First-principles data

- amorphous InGaZnO₄ with a low mass density of 5.53 g cm⁻³, O atom (of a hydroxyl; neighbours Ga at 1.91 Å (which has 4 O), In at 2.08 Å (5 O); H at 0.989 Å; 0.99 Å from the defect) at interstitial H (charge +1; as a hydroxyl; nearest metals Ga at 2.4 Å, Ga at 2.5 Å, In at 2.7 Å, Ga at 2.8 Å and In at 3.5 Å): LAK with a full core hole on r2SCAN geometries (remark: such values missed their lab check; a learned potential made the glass) shift in the O K-edge absorption threshold with respect to the same atom without the defect 1.57 eV, shift in the center of gravity of the O K-edge absorption relative to the same atom without the defect 0.99 eV
- amorphous In-Zn-O with In:Zn = 1:5, O atom (neighbours Zn at 1.89 Å (which has 4 O), Zn at 1.92 Å (4 O), Zn at 1.96 Å (4 O), Zn at 2.04 Å (5 O); 3.36 Å from the defect) at an O vacancy (charge +2; the missing O was bonded to 4 Zn; nearest metals Zn at 1.7 Å, Zn at 2.1 Å, Zn at 2.9 Å, Zn at 2.9 Å and Zn at 3.0 Å): r2SCAN with a full core hole (remark: such values missed their lab check; a learned potential made the glass) shift in the O K-edge absorption threshold with respect to the same atom without the defect -0.28 eV, shift in the center of gravity of the O K-edge absorption relative to the same atom without the defect 0.35 eV
- amorphous Ga-Zn-O with Ga:Zn = 1:1, O atom (of a hydroxyl; neighbours Ga at 1.88 Å (which has 4 O), Zn at 1.94 Å (4 O); H at 0.981 Å; 0.98 Å from the defect) at interstitial H (charge +1; as a hydroxyl; nearest metals Zn at 2.3 Å, Zn at 2.3 Å, Ga at 2.4 Å, Zn at 2.5 Å and Ga at 3.0 Å): r2SCAN with half a core hole (remark: such values missed their lab check; a learned potential made the glass) shift in the O K-edge absorption threshold with respect to the same atom without the defect 2.05 eV, shift in the center of gravity of the O K-edge absorption relative to the same atom without the defect 1.65 eV
- amorphous In-Zn oxide (In:Zn = 1:2), O atom (neighbours Zn at 1.94 Å (which has 4 O), Zn at 1.97 Å (4 O), Zn at 2.00 Å (4 O), In at 2.19 Å (4 O); 3.15 Å from the defect) at an O vacancy (charge 0; the missing O was bonded to 1 In and 3 Zn; nearest metals Zn at 1.6 Å, In at 1.6 Å, Zn at 2.2 Å, Zn at 2.8 Å and In at 3.3 Å): LAK with a full core hole on r2SCAN geometries (remark: such values missed their lab check; a learned potential made the glass; it may ionize in a larger cell) shift in the O K-edge absorption threshold with respect to the same atom without the defect 0.41 eV, shift in the center of gravity of the O K-edge absorption relative to the same atom without the defect 0.12 eV
- amorphous Ga-Zn-O with Ga:Zn = 1:2, O atom (neighbours Zn at 1.83 Å (which has 3 O), Zn at 1.90 Å (4 O), Zn at 1.98 Å (4 O); 2.98 Å from the defect) at an O vacancy (charge +2; the missing O was bonded to 4 Zn; nearest metals Zn at 1.9 Å, Zn at 2.1 Å, Zn at 2.4 Å, Zn at 3.0 Å and Zn at 3.3 Å): LAK with a full core hole on r2SCAN geometries (remark: such values missed their lab check; a learned potential made the glass) shift in the O K-edge absorption threshold with respect to the same atom without the defect -0.58 eV, shift in the center of gravity of the O K-edge absorption relative to the same atom without the defect -0.06 eV
- amorphous In-Ga-Zn oxide (In:Ga:Zn = 2:3:1), O atom (neighbours Zn at 1.96 Å (which has 4 O), In at 2.11 Å (5 O), In at 2.23 Å (6 O), In at 2.46 Å (5 O); 2.14 Å from the defect) at an O vacancy (charge +2; the missing O was bonded to 2 In and 1 Ga; nearest metals In at 1.7 Å, Ga at 2.1 Å, In at 2.5 Å, Ga at 2.8 Å and Zn at 3.0 Å): r2SCAN with half a core hole (remark: such values missed their lab check; a learned potential made the glass; includes a lasting rearrangement of the glass) shift in the O K-edge absorption threshold with respect to the same atom without the defect -0.10 eV, shift in the center of gravity of the O K-edge absorption relative to the same atom without the defect -0.53 eV
- amorphous In-Ga oxide (In:Ga = 1:2), O atom (neighbours Ga at 1.86 Å (which has 4 O), Ga at 1.87 Å (5 O), Ga at 1.91 Å (4 O); 3.06 Å from the defect) at an O vacancy (charge +2; the missing O was bonded to 2 Ga; nearest metals Ga at 1.9 Å, Ga at 2.7 Å, Ga at 2.8 Å, In at 2.8 Å and Ga at 3.1 Å): LAK with a full core hole on r2SCAN geometries (remark: such values missed their lab check; a learned potential made the glass) shift in the O K-edge absorption threshold with respect to the same atom without the defect 0.16 eV, shift in the center of gravity of the O K-edge absorption relative to the same atom without the defect 0.39 eV
- amorphous Ga-Zn-O with Ga:Zn = 5:1, O atom (of a hydroxyl; neighbours Ga at 1.91 Å (which has 5 O), Ga at 1.91 Å (6 O); H at 0.971 Å; 0.97 Å from the defect) at interstitial H (charge +1; as a hydroxyl; nearest metals Ga at 2.3 Å, Ga at 2.4 Å, Ga at 2.7 Å, Ga at 2.9 Å and Ga at 3.1 Å): LAK with a full core hole on r2SCAN geometries (remark: such values missed their lab check; a learned potential made the glass) shift in the O K-edge absorption threshold with respect to the same atom without the defect 2.71 eV, shift in the center of gravity of the O K-edge absorption relative to the same atom without the defect 1.04 eV
- amorphous In-Ga-Zn oxide (In:Ga:Zn = 2:1:2), hydroxyl's O at interstitial H (charge +1): LAK with a full core hole on r2SCAN geometries (remark: such values missed their lab check; a learned potential made the glass; some sites aren't minima in HSE06; some sites include a lasting rearrangement of the glass) chemical shift of the O K-edge NEXAFS onset from the same atom's defect-free value, mean across the 6 sites with 2 In and 1 Zn in the first coordination shell 2.00 eV, chemical shift of the O K-edge NEXAFS onset from the same atom's defect-free value, mean across the 4 sites with 1 In and 1 Zn in the first coordination shell 1.67 eV, chemical shift of the O K-edge NEXAFS onset from the same atom's defect-free value, mean across the 4 sites with 1 In and 2 Zn in the first coordination shell 2.07 eV, change in centroid energy of an atom's O K-edge absorption on introducing the defect, average of 28 sites 1.03 eV, defect-induced shift of the O K-edge XAS centroid for the same atom (lowest of 28 sites) 0.60 eV, defect-induced shift of the O K-edge XAS centroid for the same atom (highest of 28 sites) 1.51 eV
- amorphous In-Ga-Zn-O (In:Ga:Zn = 3:1:1), O atom (of a hydroxyl; neighbours Zn at 1.98 Å (which has 4 O), In at 2.10 Å (5 O); H at 0.973 Å; 0.97 Å from the defect) at interstitial H (charge +1; as a hydroxyl; nearest metals Zn at 2.4 Å, In at 2.6 Å, In at 2.7 Å, In at 2.8 Å and In at 3.4 Å): r2SCAN with a full core hole (remark: such values missed their lab check; a learned potential made the glass) shift in the O K-edge absorption threshold with respect to the same atom without the defect 2.22 eV, shift in the center of gravity of the O K-edge absorption relative to the same atom without the defect 0.84 eV
- amorphous In-Ga-Zn-O (In:Ga:Zn = 1:4:1), O atom (neighbours Ga at 1.81 Å (which has 4 O), Zn at 1.88 Å (4 O), Zn at 2.05 Å (4 O); 2.63 Å from the defect) at an O vacancy (charge +2; the missing O was bonded to 2 In and 1 Ga; nearest metals In at 2.3 Å, Ga at 2.7 Å, In at 2.8 Å, Ga at 3.1 Å and Ga at 3.3 Å): r2SCAN with half a core hole (remark: such values missed their lab check; a learned potential made the glass) shift in the O K-edge absorption threshold with respect to the same atom without the defect -0.20 eV, shift in the center of gravity of the O K-edge absorption relative to the same atom without the defect 0.16 eV
- amorphous In-Ga-Zn-O (In:Ga:Zn = 1:1:2), O atom (neighbours Ga at 1.85 Å (which has 4 O), Zn at 1.92 Å (5 O), In at 2.04 Å (5 O); 3.28 Å from the defect) at an O vacancy (charge 0; the missing O was bonded to 1 In, 1 Ga and 2 Zn; nearest metals Ga at 1.6 Å, In at 1.6 Å, Zn at 2.7 Å, Zn at 2.9 Å and Ga at 3.1 Å): LAK with a full core hole on r2SCAN geometries (remark: such values missed their lab check; a learned potential made the glass) shift in the O K-edge absorption threshold with respect to the same atom without the defect -0.10 eV, shift in the center of gravity of the O K-edge absorption relative to the same atom without the defect 0.37 eV
- amorphous In-Zn-O with In:Zn = 1:3, O atom (neighbours Zn at 2.06 Å (which has 3 O), In at 2.12 Å (5 O), In at 2.17 Å (5 O), In at 2.33 Å (6 O); 2.72 Å from the defect) at an O vacancy (charge 0; the missing O was bonded to 1 In and 3 Zn; nearest metals Zn at 1.6 Å, Zn at 1.8 Å, Zn at 1.8 Å, In at 2.6 Å and Zn at 3.1 Å): LAK with a full core hole on r2SCAN geometries (remark: such values missed their lab check; a learned potential made the glass) shift in the O K-edge absorption threshold with respect to the same atom without the defect -0.40 eV, shift in the center of gravity of the O K-edge absorption relative to the same atom without the defect 0.01 eV